First-principles data

Crystal & Case & Method & Result \\
\hline
3-atom gold nucleus on the clean monoclinic HfO₂(1̄11) surface & lowest-energy flat-lying configuration & r2SCAN+rVV10 & r_min(Au-Au) within the cluster 2.51 angstrom; minimum distance to surface O atoms 2.12 angstrom; cluster net charge from Bader analysis -0.20 e; cluster-projected net spin moment, Hirshfeld scheme 0.7 μ_B; cluster/support interaction energy with the isolated cluster kept at its adsorbed geometry (positive for attraction) 3.20 eV \\
Au_2/AlN(101̄0) (clean surface) & energetically preferred 3D or upright adsorption geometry & r2SCAN+rVV10 & r_min(Au-Au) within the cluster 2.48 angstrom; minimum distance to surface N atoms 2.13 angstrom; cluster net charge from Bader analysis -0.38 e; cluster-projected net spin moment, Hirshfeld scheme 0.0 μ_B; cluster/support interaction energy with the isolated cluster kept at its adsorbed geometry (positive for attraction) 2.68 eV \\